{"formula": "molybdenum monocarbide", "sg": "#187", "case": "neutral molybdenum vacancy (V(Mo)), chemical potentials bounded by the elemental phases or spontaneous vacancy formation, competing compounds not considered", "xc": "optB86b-vdW on r2SCAN geometries", "remark": "not checked against measurements", "formation energy under Mo-rich conditions [eV]": 6.09, "formation energy under C-rich conditions [eV]": 5.64}
{"formula": "D019 MoRh3", "sg": "#194", "xc": "PBEsol + Boltzmann transport", "remark": "the same calculation in r2SCAN missed its lab check", "electrical resistivity due to phonon scattering at 373 K, current along a [μΩ·cm]": 22.4, "c-axis phonon-limited resistivity at 373 K [μΩ·cm]": 21.9, "directionally averaged electron-phonon resistivity at 373 K [μΩ·cm]": 22.2}
{"formula": "(101)-oriented α-cristobalite SiO2 with a single-silanol surface concentration of 4.9 × 10¹⁴ cm⁻²", "case": "N atom (in C6H19GaN3; bonded to 2 C and Ga) of reacted Ga(NMe2)3 (turned into C6H19GaN3 (with H from the slab, on O)), coverage 0.61 × 10¹⁴ cm⁻²", "xc": "HSE06 ΔSCF on r2SCAN+rVV10 geometries", "remark": "its lab check passed, but had no case like this; other products may be lower", "N 1s XPS binding energy referred to the vacuum level of the surface before adsorption and calibrated to a single measured peak [eV]": 403.56}
{"formula": "elemental silicon", "case": "tellurium-vacancy complex (V(Si)–Te(Si)), charge +1, spin 1/2, about Cs symmetry, nucleus: Si with 4 Si at 2.36 Å, 3.81 Å from the atom with the most spin", "xc": "HSE", "remark": "the isotropic part lacks core polarization", "²⁹Si HFC A_xx (principal value of smallest magnitude) [MHz]": -19.5, "intermediate-magnitude principal value of the ²⁹Si hyperfine tensor [MHz]": -20.3, "largest-magnitude principal value of the ²⁹Si hyperfine tensor [MHz]": -34.2}
{"formula": "Co(CO)3···NH3 precursor complex on the gas-phase oxidative-addition pathway to CoH(NH2)(CO)3", "case": "spin doublet", "xc": "r2SCAN-D4//ωB97X-D3(BJ)", "remark": "not checked against measurements", "relative enthalpy at 298 K (vs. separated reactants) [kJ/mol]": -89.5}
{"formula": "ZrO2 in space group Pca2₁ (No. 29)", "case": "in-plane cell vectors of the polar phase's (111) plane scaled by +1% biaxial strain, own orientation of lowest energy", "xc": "r2SCAN+rVV10", "remark": "not checked against measurements", "computed bandgap [eV]": 4.4}
{"formula": "the reaction Co(EtCp)* + O* → Co* + cyclo[C(CH2CH3)(O)CHCHCHCH]* on Co(0001)", "xc": "harmonic transition-state theory on r2SCAN+rVV10//rev-vdW-DF2", "remark": "the same calculation in rev-vdW-DF2 missed its lab check on barriers; its magnetic state may differ from rev-vdW-DF2's; a lower path, on which other bonds change too, may exist", "log₁₀(k_1/s⁻¹), forward step, per site with θ = 1 for each adsorbed reactant, T = 200 °C": -9.2, "log₁₀(k_1/s⁻¹), forward step, per site with θ = 1 for each adsorbed reactant, T = 300 °C": -5.4, "log₁₀(k_1/s⁻¹), forward step, per site with θ = 1 for each adsorbed reactant, T = 400 °C": -2.8, "base-10 logarithm of the per-site reverse rate constant in s⁻¹ at 300 °C and unit coverages": 2.6}
{"formula": "CH3CH* dissociation into CH3* and CH* on the Al/Rh-terminated RhAl(110) surface", "xc": "RPBE//rev-vdW-DF2", "remark": "not checked against measurements", "ΔE of reaction with adsorbates at infinite separation [eV]": 0.64}
{"formula": "W monovacancy in 2% biaxially tensile-strained freestanding single-layer 2H-WSe2", "xc": "r2SCAN+rVV10 with spin–orbit coupling", "remark": "such values missed their lab check", "(0/+1) donor level above the valence band [eV]": -0.28, "(0/+1) donor level below the conduction band [eV]": 1.45, "absolute (+1/0) transition level (vacuum level = 0) [eV]": -5.45, "(-1/0) acceptor level above the valence band [eV]": 0.67, "(-1/0) acceptor level below the conduction band [eV]": 0.50, "absolute (0/-1) transition level (vacuum level = 0) [eV]": -4.50}
{"formula": "amorphous In-Ga-Zn oxide (In:Ga:Zn = 2:1:1)", "case": "O atom (bonded to 1 In, 1 Ga and 1 Zn; 2.94 Å from the defect) at an O vacancy (charge 0; the missing O was bonded to 2 In and 2 Zn; nearest metals Zn at 1.6 Å, In at 1.9 Å, In at 2.2 Å, Zn at 2.4 Å and In at 3.5 Å)", "xc": "r²SCAN", "remark": "such values missed their lab check; a learned potential made the glass", "¹⁷O NMR quadrupolar coupling parameter C_Q [MHz]": 4.84, "electric field gradient asymmetry parameter": 0.39}
{"formula": "reaction Ru(tmm)(CO)3* → Ru(CO)3* + tmm* on Ru(0001) precovered with 1.9 tmm per nm²", "case": "1.59 nm² cell, tmm: trimethylenemethane", "xc": "r2SCAN+rVV10//rev-vdW-DF2", "remark": "the same calculation in rev-vdW-DF2 missed its lab check on clean surfaces' barriers; DFT didn't follow the whole path", "barrier height from the adsorbed reactant to the transition state [eV]": 1.27, "E_TS − E(gas-phase reactant) [eV]": -2.53}
{"formula": "InGaZnO4 (amorphous, low density, 4.75 g/cm³)", "case": "In atom (neighbours O at 2.02, 2.12 and 2.14 Å; H at 1.75 Å; nearest metal Zn at 2.97 Å; 1.75 Å from the defect) at an O vacancy holding one H (charge +1; as H on metal; the missing O was bonded to 2 In and 1 Zn; nearest metals In at 2.1 Å, Zn at 2.5 Å, In at 2.6 Å, Zn at 2.9 Å and Zn at 3.7 Å)", "xc": "r2SCAN ΔSCF", "remark": "not checked against measurements; a learned potential made the glass; without the cell's charged background, about 0.2 eV higher per unit of positive charge", "E_B(In 3d) − ⟨E_B(In 3d, defect-free film)⟩ [eV]": 0.51}
{"formula": "titanium monosilicide", "sg": "#62", "case": "freestanding 0.73 nm thick membrane with (010) surface orientation, made, [001] transport, 4 ML slab, 300 K", "xc": "PBEsol on rescaled r2SCAN geometries", "remark": "not checked against measurements", "ballistic conductance per unit width for a Fermi level shift of -0.2 eV [G₀/nm]": 3.45, "ballistic conductance per unit width for a Fermi level shift of -0.1 eV [G₀/nm]": 3.53, "ballistic conductance per unit width for a Fermi level shift of +0.1 eV [G₀/nm]": 3.66, "ballistic conductance per unit width for a Fermi level shift of +0.2 eV [G₀/nm]": 4.18}
{"formula": "(111) surface of germanium with every outermost atom terminated by a single chlorine atom", "case": "etch step (*Ge)3GeCl + H2O(g) → (*Ge)2GeCl(OH) + *GeH (H2O breaking the Ge-Ge back bond), cell area 1.25 nm²", "xc": "HSE06-D3(BJ)//r2SCAN+rVV10 with a ωB97M-V cluster correction", "remark": "r2SCAN+rVV10 missed its lab check on barriers", "energy barrier from the adsorbed reactants to the transition state [eV]": 2.44, "ΔE‡ measured from the separated reactants [eV]": 2.32, "reverse barrier [eV]": 1.23, "overall forward barrier (maximum energy rise between any two states in reaction order) [eV]": 2.44}
{"formula": "pristine tungsten (110) substrate", "case": "C atom (in C8H23HfN4; bonded to 3 H and N; one of 7 alike) of reacted Hf(NMe2)4 (split into C8H23HfN4 (on W) and H (on W)), coverage 0.88 × 10¹⁴ cm⁻²", "xc": "RPBE ΔSCF on r2SCAN+rVV10 geometries", "remark": "not checked against measurements; other products may be lower", "work-function-corrected C 1s BE shift (adsorbate-free surface Φ added) relative to C bonded to 3 H and N in gas-phase TDMAHf [eV]": -0.56}
{"formula": "O3 adsorbed on Rh(111) with an Cl precoverage of 6.0 nm⁻²", "case": "supercell area of 1.01 nm²", "xc": "RPBE//rev-vdW-DF2", "remark": "the same calculation in rev-vdW-DF2 missed its lab check on clean surfaces; an adsorbed state may be short-lived; it may split as it lands", "E_ad (negative = bound) [eV]": -1.16}
{"formula": "a-In-Ga-Zn-O (In:Ga:Zn = 2:1:2) containing an H_i defect", "case": "q = -1, d(H–Zn) = 1.59 Å, 1.75 Å, d_min(H···O) = 2.41 Å", "xc": "r²SCAN", "remark": "a learned potential made the glass; this method's wavenumbers just missed their lab check", "wavenumber of the stiffest harmonic H mode [cm^-1]": 1769, "H Bader charge [e]": -0.41}
{"formula": "ordered Hf0.5Zr0.5O2", "sg": "#7", "case": "pair made of the hydrogen interstitial and a strontium-for-hafnium substitution (H(i)–Sr(Hf)), polar orthorhombic phase, alternating Hf and Zr (001) layers, charge state -1, C1 symmetry", "xc": "RPBE at r2SCAN's lattice", "bond length r(H–O) in the defect centre [Å]": 0.977, "d(H···O) from the defect H to the closest acceptor it faces [Å]": 1.929}
{"formula": "the gas-phase reaction Ru(C2H5)Cp(CO)2 + SiH(OSiH3)3 → Ru(Si(OSiH3)3)Cp(CO)2 + C2H6", "case": "second reactant: a molecular model of a hydride; surface modeled: silica", "xc": "transition-state theory with Eckart tunneling on PBE0-D3(BJ)//ωB97X-D3(BJ)", "remark": "not checked against measurements; part of the path wasn't followed, so the barrier may be higher; a far lower saddle may exist", "log10 rate constant (cm3 molecule-1 s-1, 100 °C, high-P limit)": -30.2, "log10 rate constant (cm3 molecule-1 s-1, 200 °C, high-P limit)": -27.2, "log10 rate constant (cm3 molecule-1 s-1, 300 °C, high-P limit)": -25.2, "log10 rate constant (cm3 molecule-1 s-1, 400 °C, high-P limit)": -23.7}
{"formula": "a regular Si-O bond near the interface of amorphous SiO2 on amorphous InGaZnO4", "case": "0.1 Å into the amorphous InGaZnO4 from interface 2, total charge 0, reaction: Si-O + H2 → Si-H + H-O", "xc": "HSE", "remark": "one path at one site in one model; an end point may not be fully relaxed; more than one step, with one saddle converged; not checked against measurements", "energy of the transition state with respect to the neutral site plus free H2 [eV]": 2.18}
{"formula": "[SiO(OH)3]⁻ + C6H8O7 = [Si(C6H6O7)(OH)3]⁻ + H2O (aqueous)", "case": "ligand, in any protonation state: citrate", "xc": "ωB97M-V/SMD//B3LYP-D4 with no outer waters", "remark": "not checked against measurements, and ωB97M-V/SMD's mean absolute error on binding constants is 8.1 log units", "log K value for the reaction at 25 °C": 10.5, "standard Gibbs energy of reaction (Δ_rG°) at 25 °C [kJ/mol]": -60.1}
{"formula": "wurtzite CoO(0001) with 5.7 bridging OH per nm² (a model of cobalt's native oxide)", "case": "tricarbonyl(trimethylenemethane)ruthenium adsorbed, 1.40 nm² cell", "xc": "r2SCAN+rVV10", "remark": "not checked against measurements", "E_ads of the molecule (negative = bound) [eV]": -0.68}
{"formula": "the gas-phase dissociation Si(SiMe3)Cl2 → SiCl2 + SiMe3", "xc": "CCSD(T)//ωB97X-D3(BJ)", "remark": "not checked against measurements", "BDE at 0 K [eV]": 1.76}
{"formula": "O vacancy near the amorphous HfO2/amorphous InGaZn4O7 interface", "case": "a-InGaZn4O7 side of interface 2, d = 0.9 Å", "xc": "r²SCAN", "remark": "one site in one model; the glass itself may hold the carrier; a nearby site is lower; a lower state of another sort isn't counted; a lower structure may be missing; the same calculation in HSE06 missed its lab check", "(+2/+1) charge transition level above the VBM of amorphous InGaZn4O7 [eV]": 0.57}
{"formula": "isolated neutral C–P atom pair", "case": "energetically most favorable electronic state identified", "xc": "scalar-relativistic r2SCAN", "highest occupied molecular orbital energy at a separation of 0.07 Å [eV]": -2.78, "highest occupied molecular orbital energy at a separation of 0.1 Å [eV]": -2.65, "highest occupied molecular orbital energy at a separation of 0.125 Å [eV]": -2.53, "highest occupied molecular orbital energy at a separation of 0.15 Å [eV]": -2.53, "highest occupied molecular orbital energy at a separation of 0.2 Å [eV]": -1.05, "highest occupied molecular orbital energy at a separation of 0.25 Å [eV]": -1.93}
{"formula": "Si3Ge (P-4m2) doped with gallium to 2.5×10²⁰ cm⁻³ (2.08% of the germanium sites)", "case": "long-range-ordered alloy, regularly spaced neutral dopants, constrained to the pristine r2SCAN cell, no SO coupling", "xc": "r²SCAN", "remark": "the same calculation in HSE06 missed its lab check", "optical effective mass m*_opt (undoped host, rigid bands, same hole concentration) [m0]": 0.317, "unscreened plasma energy E_p for an equal density of holes in the frozen band structure of the undoped crystal [eV]": 1.05}
{"formula": "bare monoclinic HfO2(-111)", "case": "surface O atom (bonded to H and 2 Hf; donating an H bond to S; 0.1 Å above the adsorbate-free surface's top heavy atom) beside reacted EtSH (split into C2H5S (on Hf) and H (on O)), coverage 0.76 per nm²", "xc": "PBEsol ΔSCF on r2SCAN+rVV10 geometries", "remark": "its lab check passed, but had no case like this; other products may be lower", "O 1s XPS binding energy referred to the vacuum level of the surface before adsorption and calibrated to a single measured peak [eV]": 536.86, "O 1s relative binding energy (substrate line set to zero) [eV]": 1.20}
{"formula": "aqueous cleavage of the Si-C bond of Si(OH)3-C≡CH (a cluster model of a low-k film, as made or after a plasma) by acid hydrolysis with H3O⁺", "case": "with 3 extra explicit water molecules and 1 M etchant, via an associative route", "xc": "ωB97M-V/SMD//B3LYP-D4", "remark": "this method missed its lab check; the change with temperature is unreliable; probably too high, as the hydronium must stay beside the bond", "Gibbs free energy barrier at 80 °C (largest rise from the reactants or any preceding minimum) [kJ/mol]": 161.3, "log10 k (Eyring, per bond, k in s⁻¹, 80 °C, 1 M etchant)": -11.0, "Gibbs free energy barrier at 160 °C (largest rise from the reactants or any preceding minimum) [kJ/mol]": 178.3, "log10 k (Eyring, per bond, k in s⁻¹, 160 °C, 1 M etchant)": -8.5}
{"formula": "gas-phase reaction Ir(acac)3 + HF → IrF(acac)2 + Hacac", "case": "acac: acetylacetonato", "xc": "r2SCAN-D4//PBE0-D3(BJ)", "remark": "not checked against measurements", "enthalpy change of the reaction at 298 K [kJ/mol]": 171.8}
{"formula": "cation-codoped polar orthorhombic Hf0.5Zr0.5O2 containing Ga (12.5% of cation sites) and Nb (12.5% of cation sites)", "case": "fully relaxed (zero stress), one Hf12Zr12Ga4Nb4O64 SQS realization, single ferroelectric domain, Voigt axes 1 ∥ long lattice vector and 3 ∥ P counted from fluorite", "xc": "r2SCAN+rVV10", "remark": "not checked against measurements", "elastic stiffness coefficient c11 (Voigt notation) [GPa]": 248, "elastic stiffness coefficient c22 (Voigt notation) [GPa]": 353, "elastic stiffness coefficient c33 (Voigt notation) [GPa]": 373, "elastic stiffness coefficient c23 (Voigt notation) [GPa]": 120, "elastic stiffness coefficient c13 (Voigt notation) [GPa]": 65, "elastic stiffness coefficient c12 (Voigt notation) [GPa]": 83}
{"formula": "GaCl(NC4H8) + Cl⁺ + 2e⁻ channel in the electron ionization of gas-phase GaCl2(NC4H8)", "case": "ligand: pyrrolidino", "xc": "PBE0-D3(BJ)//ωB97X-D3(BJ)", "remark": "not checked against measurements", "thermochemical threshold at 0 K [eV]": 17.27}
{"formula": "an O vacancy holding two H in amorphous In-Ga-Zn oxide (In:Ga:Zn = 1:1:2)", "xc": "DD-PBE0", "remark": "a learned potential made the glass; not checked against measurements", "spread (1σ) over sites in the reaction energy per H of H2 gas filling the vacancy, with charge 0 empty and 0 filled and the Fermi energy at the CBM [eV]": 0.20, "spread (1σ) over sites in the reaction energy per H of H2 gas filling the vacancy, with charge +2 empty and 0 filled and the Fermi energy at the CBM [eV]": 0.25}